Computed values

Q: What does PET-OMat-S (machine-learned potential) give for CaScIn6 (No. 123) (remark: without LO-TO splitting)?
A: The top optical phonon is 172 cm-1.

Task: estimate the SevenNet-0 (machine-learned potential) result for FeNi5 (No. 189).
Answer: volume 10.9 Å³/atom

Task: estimate the r²SCAN result for CoAg7 (No. 225) (remark: not the ground state).
Answer: energy of formation 0.14 eV/atom

Q: What does HSE give for Ga2Al2BAs5 (No. 160)?
A: The computed smallest direct gap is 0.913 eV.

Q: What does rVV10 give for TiFe2Al (P4/mmm)?
A: The net moment is 0.18 μB/atom.
Experimentally, TiFe2Al (phase not stated) has a saturation moment per atom of 0.0275 μB (4.2 K).

Task: estimate the PET-OMat-S (machine-learned potential) result for Mg2CuAlSe4 (I-42m).
Answer: volume 24.5 Å³/atom

Task: estimate the EAM (force field) result for Ti3Al7 (No. 12) (-2.4% isotropic strain within the (001) plane).
Answer: volume 16.2 Å³/atom

Q: What does MACE-MPA-0 (machine-learned potential) give for TiTaNb (P3m1)?
A: The lowest optical phonon at the zone centre (negative if imaginary) is 99.84 cm⁻¹.

Q: What does MACE-MPA-0 (machine-learned potential) give for TiMnO3-II (-2.4% equibiaxial strain in (0001), other strain components zero)?
A: The energy relative to the unstrained cell is 17.37 meV/atom and the mean in-plane stress, positive in tension is -10.63 GPa.

Q: What does GGA-PBEsol give for TiNiCu2 (No. 11) (+0.5% isotropic strain within the (001) plane)?
A: The volume is 12.3 Å³/atom.

Task: estimate the r²SCAN result for Cu2GaBSe4 (No. 40).
Answer: density of states within about 0.4 eV of the Fermi level 0.088 states/eV per atom

Task: estimate the HSE result for Pd3Se (No. 63).
Answer: computed band gap 0.00 eV

Q: What does SevenNet-l3i5 (machine-learned potential) give for SrPtAu4 (P-6m2)?
A: The volume is 21.4 Å³/atom.

Q: What does GGA-PBEsol give for In3GaBAs5 (No. 160)?
A: The density of states within about 0.2 eV of the Fermi level is 0.056 states/eV per atom.

Q: What does GGA-PBEsol give for Pd6Ge2Si (No. 189)?
A: The volume is 14.4 Å³/atom.

Q: What does PET-OMat-S (machine-learned potential) give for Co5Al4Si (No. 123)?
A: The elastic constant C44 is 129.8 GPa, the Poisson's ratio (Hill average) is 0.293, the longitudinal speed of sound in a polycrystal is 6.894 km/s, the transverse speed of sound in a polycrystal is 3.730 km/s and the elastic Debye temperature is 550.4 K.

Q: What does GGA-PBEsol give for Fe5Pt4Ni (No. 123)?
A: The energy of formation is -0.15 eV/atom.

Task: estimate the HSE result for Na2TiN2 (No. 164).
Answer: computed band gap 0.00 eV

Q: What does r²SCAN give for Ag2Cu3Al5 (No. 8) (-2.4% equibiaxial strain in (100), other strain components zero)?
A: The mean distance to the nearest neighbour is 2.455 Å, the shortest distance from Al to its first shell of neighbours is 2.372 Å and the longest distance from Al to its first shell of neighbours is 3.237 Å.

Task: estimate the optB88-vdW result for Ti2WAl2 (No. 12).
Answer: density of states within about 0.2 eV of the Fermi level 0.718 states/eV per atom

Task: estimate the PET-OMAD-S (machine-learned potential) result for CaRu2BGe2 (No. 123).
Answer: bulk modulus 140 GPa

Q: What does HSE give for Rh6Pt (No. 12) (uniaxial strain ε = -0.8% along [010])?
A: The computed band gap is 0.00 eV.

Task: estimate the r2SCANh result for AlB3N3P (No. 187).
Answer: computed band gap 1.14 eV

Task: estimate the GGA-PBEsol result for Mn5Ni (No. 123) (remark: doubtful).
Answer: volume 10.4 Å³/atom

Task: estimate the GGA-PBEsol result for Cd3SSe2 (No. 156) (uniaxial strain ε = +2.4% along [0001]).
Answer: volume 27.1 Å³/atom

Task: estimate the r²SCAN result for MoPd4Ag (No. 47) (-1.2% isotropic strain within the (010) plane).
Answer: volume 15.1 Å³/atom

Task: estimate the MACE-MPA-0 (machine-learned potential) result for V2Mn3CoPb2 (R3m).
Answer: energy of formation 0.30 eV/atom

Task: estimate the AM05 result for Li2SnGeSe4 (No. 121).
Answer: hole mass (harmonic mean over directions) 0.492 m_e

Q: What does r2SCANh give for C14H6Br2O2 (P-1) (at 4 GPa)?
A: The computed smallest direct gap is 1.732 eV.

Q: What does r²SCAN give for HfScLiCuSn4 (No. 25)?
A: The density is 7.834 g/cm³, the mean distance to the nearest neighbour is 2.818 Å, the lattice constant a is 4.187 Å, the lattice constant b is 4.217 Å, the lattice constant c is 9.231 Å and the mean distance from the Sc site to its 12 nearest neighbours is 3.125 Å.

Task: estimate the GGA-PBEsol result for NbZn2Ge (P4/mmm).
Answer: lowest optical phonon at the zone centre (negative if imaginary) 95.59 cm⁻¹

Q: What does DFT-LDA give for Ta2MnNi (No. 123)?
A: The density of states within about 0.2 eV of the Fermi level is 0.927 states/eV per atom and the mean Fermi velocity is 3.252 10⁵ m/s.